At the r²SCAN level, Sr4Mg6F19 in I23 shows an EFG tensor eigenvalue Vzz for Sr of 2.02 ×10²¹ V/m², a Sr-site field-gradient asymmetry parameter of 0.00, a magnitude of CQ(Sr) of 14.9 MHz, a highest Sr NQR frequency of 2.48 MHz, an EFG tensor eigenvalue Vzz for Mg of 0.84 ×10²¹ V/m² and a Mg-site field-gradient asymmetry parameter of 0.30.
According to r²SCAN, TaV5Mo4 in No. 123 has an EFG tensor eigenvalue Vzz for Ta of -1.05 ×10²¹ V/m², a Ta-site field-gradient asymmetry parameter of 0.00, a magnitude of CQ(Ta) of 80.4 MHz and a highest Ta NQR frequency of 17.2 MHz.
At the r²SCAN level, VFe5Rh6 in No. 10 shows an EFG tensor eigenvalue Vzz for V of -2.47 ×10²¹ V/m², a V-site field-gradient asymmetry parameter of 0.16, a magnitude of CQ(V) of 3.11 MHz and a highest V NQR frequency of 0.664 MHz.
According to r²SCAN, AgBi3O6 in P21/c has an EFG tensor eigenvalue Vzz for Ag of -8.19 ×10²¹ V/m² and an Ag-site field-gradient asymmetry parameter of 0.93.
At the r²SCAN level, Sr3SiO5 in P4/ncc shows an EFG tensor eigenvalue Vzz for Si of -1.03 ×10²¹ V/m² and a Si-site field-gradient asymmetry parameter of 0.00.
At the r²SCAN level, Sr3Sc(BO3)3 in No. 148 shows an EFG tensor eigenvalue Vzz for Sr of -4.53 ×10²¹ V/m², a Sr-site field-gradient asymmetry parameter of 0.48, a magnitude of CQ(Sr) of 33.4 MHz, a highest Sr NQR frequency of 5.47 MHz, an EFG tensor eigenvalue Vzz for B of 2.71 ×10²¹ V/m² and a B-site field-gradient asymmetry parameter of 0.17.
At the r2SCAN+U level, MgCo4P12O36 in No. 1 shows an EFG tensor eigenvalue Vzz for Mg of -1.36 ×10²¹ V/m², a Mg-site field-gradient asymmetry parameter of 0.76, a magnitude of CQ(Mg) of 6.55 MHz and a highest Mg NQR frequency of 1.80 MHz.
According to r²SCAN, tetragonal BaNi2As2 in No. 139 has an EFG tensor eigenvalue Vzz for Ba of -5.01 ×10²¹ V/m², a Ba-site field-gradient asymmetry parameter of 0.00, a magnitude of CQ(Ba) of 28.6 MHz, a highest Ba NQR frequency of 14.3 MHz, an EFG tensor eigenvalue Vzz for Ni of 0.84 ×10²¹ V/m² and a Ni-site field-gradient asymmetry parameter of 0.00.
At the r2SCAN+rVV10 level, CrTeBr in P3m1 shows an EFG tensor eigenvalue Vzz for Br of -1.14 ×10²¹ V/m², a Br-site field-gradient asymmetry parameter of 0.00, a magnitude of CQ(Br) of 8.49 MHz and a highest Br NQR frequency of 4.25 MHz.
At the r²SCAN level, Ba4AuZn2 in No. 63 shows an EFG tensor eigenvalue Vzz for Zn of -4.48 ×10²¹ V/m², a Zn-site field-gradient asymmetry parameter of 0.97, a magnitude of CQ(Zn) of 13.2 MHz and a highest Zn NQR frequency of 3.51 MHz.
At the r²SCAN level, Ba2Rh3Ge in No. 166 shows an EFG tensor eigenvalue Vzz for Ba of 6.41 ×10²¹ V/m², a Ba-site field-gradient asymmetry parameter of 0.00, a magnitude of CQ(Ba) of 36.6 MHz, a highest Ba NQR frequency of 18.3 MHz, an EFG tensor eigenvalue Vzz for Rh of -6.29 ×10²¹ V/m² and a Rh-site field-gradient asymmetry parameter of 0.84.
According to r2SCAN+rVV10, Na2TlAsBr6 in R3 has an EFG tensor eigenvalue Vzz for Tl of 2.53 ×10²¹ V/m², a Tl-site field-gradient asymmetry parameter of 0.00 and an EFG tensor eigenvalue Vzz for As of 0.00 ×10²¹ V/m².
At the r²SCAN level, SrHfV2O8 in C2/m shows an EFG tensor eigenvalue Vzz for Sr of -6.84 ×10²¹ V/m², a Sr-site field-gradient asymmetry parameter of 0.88, a magnitude of CQ(Sr) of 50.4 MHz, a highest Sr NQR frequency of 7.86 MHz, an EFG tensor eigenvalue Vzz for Hf of -9.76 ×10²¹ V/m² and a Hf-site field-gradient asymmetry parameter of 0.99.
According to r2SCAN+rVV10, LiIn2S3I in No. 8 has an EFG tensor eigenvalue Vzz for Li of 0.087 ×10²¹ V/m², a Li-site field-gradient asymmetry parameter of 0.98, a magnitude of CQ(Li) of 0.085 MHz, a highest Li NQR frequency of 0.049 MHz, an EFG tensor eigenvalue Vzz for I of 56.2 ×10²¹ V/m² and an I-site field-gradient asymmetry parameter of 0.38.
According to r²SCAN, CdHF3 in No. 14 has an EFG tensor eigenvalue Vzz for Cd of -6.50 ×10²¹ V/m², a Cd-site field-gradient asymmetry parameter of 0.66, an EFG tensor eigenvalue Vzz for H of 1.60 ×10²¹ V/m², a H-site field-gradient asymmetry parameter of 0.02, a magnitude of CQ(H) of 0.110 MHz and a highest H NQR frequency of 0.083 MHz.
At the r²SCAN level, Cu2CdSnSe2S2 in No. 42 shows an EFG tensor eigenvalue Vzz for Sn of 2.07 ×10²¹ V/m², a Sn-site field-gradient asymmetry parameter of 0.19, an EFG tensor eigenvalue Vzz for Se of 25.4 ×10²¹ V/m², a Se-site field-gradient asymmetry parameter of 0.43, an EFG tensor eigenvalue Vzz for S of 9.81 ×10²¹ V/m² and a S-site field-gradient asymmetry parameter of 0.06.
According to r2SCAN+rVV10, Sr5MnS6 in C2/m has an EFG tensor eigenvalue Vzz for Mn of -0.58 ×10²¹ V/m², a Mn-site field-gradient asymmetry parameter of 0.23, a magnitude of CQ(Mn) of 4.66 MHz and a highest Mn NQR frequency of 1.38 MHz.
At the r²SCAN level, Y2Co3Al9 in No. 15 shows an EFG tensor eigenvalue Vzz for Y of -1.59 ×10²¹ V/m² and an Y-site field-gradient asymmetry parameter of 0.61.
According to r2SCAN+rVV10, CaSb6S8I4 in No. 2 has an EFG tensor eigenvalue Vzz for Ca of -2.16 ×10²¹ V/m², a Ca-site field-gradient asymmetry parameter of 0.16, a magnitude of CQ(Ca) of 2.13 MHz and a highest Ca NQR frequency of 0.454 MHz.
At the r2SCAN+rVV10 level, BaCuBi3 in No. 31 shows an EFG tensor eigenvalue Vzz for Ba of 4.99 ×10²¹ V/m², a Ba-site field-gradient asymmetry parameter of 0.21, a magnitude of CQ(Ba) of 28.5 MHz, a highest Ba NQR frequency of 14.4 MHz, an EFG tensor eigenvalue Vzz for Cu of -1.17 ×10²¹ V/m² and a Cu-site field-gradient asymmetry parameter of 0.00.
According to r2SCAN+U, LiNiAlF6 in No. 102 has an EFG tensor eigenvalue Vzz for Li of 0.056 ×10²¹ V/m², a Li-site field-gradient asymmetry parameter of 0.53, a magnitude of CQ(Li) of 0.054 MHz, a highest Li NQR frequency of 0.028 MHz, an EFG tensor eigenvalue Vzz for Ni of -0.78 ×10²¹ V/m² and a Ni-site field-gradient asymmetry parameter of 0.49.
At the r²SCAN level, ScMg2Au2 in Pmmn shows an EFG tensor eigenvalue Vzz for Sc of -1.77 ×10²¹ V/m², a Sc-site field-gradient asymmetry parameter of 0.66, a magnitude of CQ(Sc) of 9.42 MHz and a highest Sc NQR frequency of 1.93 MHz.
According to r²SCAN, Y2Mo2Si2C in No. 12 has an EFG tensor eigenvalue Vzz for Y of 2.09 ×10²¹ V/m², an Y-site field-gradient asymmetry parameter of 0.17, an EFG tensor eigenvalue Vzz for Mo of -9.77 ×10²¹ V/m², a Mo-site field-gradient asymmetry parameter of 0.63, a magnitude of CQ(Mo) of 5.20 MHz and a highest Mo NQR frequency of 1.46 MHz.
At the r2SCAN+U level, MnSnTeO6 in No. 163 shows an EFG tensor eigenvalue Vzz for Mn of 0.057 ×10²¹ V/m², a Mn-site field-gradient asymmetry parameter of 0.00, a magnitude of CQ(Mn) of 0.455 MHz, a highest Mn NQR frequency of 0.137 MHz, an EFG tensor eigenvalue Vzz for Sn of 7.54 ×10²¹ V/m² and a Sn-site field-gradient asymmetry parameter of 0.00.
At the r2SCAN+rVV10 level, MgSnN in No. 12 shows an EFG tensor eigenvalue Vzz for Mg of 2.69 ×10²¹ V/m², a Mg-site field-gradient asymmetry parameter of 0.01, a magnitude of CQ(Mg) of 13.0 MHz, a highest Mg NQR frequency of 3.89 MHz, an EFG tensor eigenvalue Vzz for Sn of -21.9 ×10²¹ V/m² and a Sn-site field-gradient asymmetry parameter of 0.00.
At the r2SCAN+rVV10 level, C9H14CuF3O3S in No. 2 shows an EFG tensor eigenvalue Vzz for Cu of -5.08 ×10²¹ V/m², a Cu-site field-gradient asymmetry parameter of 0.44, a magnitude of CQ(Cu) of 27.0 MHz, a highest Cu NQR frequency of 14.0 MHz, an EFG tensor eigenvalue Vzz for S of -2.06 ×10²¹ V/m² and a S-site field-gradient asymmetry parameter of 0.53.
According to r²SCAN, Ti12Al3Si in No. 47 has an EFG tensor eigenvalue Vzz for Si of -0.76 ×10²¹ V/m² and a Si-site field-gradient asymmetry parameter of 0.20.
At the r²SCAN level, Rh2ZnSn2 in No. 127 shows an EFG tensor eigenvalue Vzz for Sn of 11.5 ×10²¹ V/m² and a Sn-site field-gradient asymmetry parameter of 0.26.
According to r²SCAN, Ba3CdRu2O9 in No. 194 has an EFG tensor eigenvalue Vzz for Cd of 0.036 ×10²¹ V/m², a Cd-site field-gradient asymmetry parameter of 0.00, an EFG tensor eigenvalue Vzz for Ru of -0.081 ×10²¹ V/m², a Ru-site field-gradient asymmetry parameter of 0.00, a magnitude of CQ(Ru) of 0.901 MHz and a highest Ru NQR frequency of 0.270 MHz.
At the r²SCAN level, potassium manganate(VII) in No. 62 shows an EFG tensor eigenvalue Vzz for K of 1.29 ×10²¹ V/m², a K-site field-gradient asymmetry parameter of 0.57, a magnitude of CQ(K) of 1.88 MHz, a highest K NQR frequency of 0.989 MHz, an EFG tensor eigenvalue Vzz for Mn of -0.34 ×10²¹ V/m² and a Mn-site field-gradient asymmetry parameter of 0.01.
According to r2SCAN+U, AgCuZnF6 in C2/c has an EFG tensor eigenvalue Vzz for Ag of -16.6 ×10²¹ V/m², an Ag-site field-gradient asymmetry parameter of 0.80, an EFG tensor eigenvalue Vzz for Cu of -23.4 ×10²¹ V/m², a Cu-site field-gradient asymmetry parameter of 0.02, a magnitude of CQ(Cu) of 124 MHz and a highest Cu NQR frequency of 62.2 MHz.
According to r²SCAN, Ba4PdGa in No. 15 has an EFG tensor eigenvalue Vzz for Pd of -3.75 ×10²¹ V/m², a Pd-site field-gradient asymmetry parameter of 0.96, a magnitude of CQ(Pd) of 59.8 MHz, a highest Pd NQR frequency of 15.9 MHz, an EFG tensor eigenvalue Vzz for Ga of 5.71 ×10²¹ V/m² and a Ga-site field-gradient asymmetry parameter of 0.14.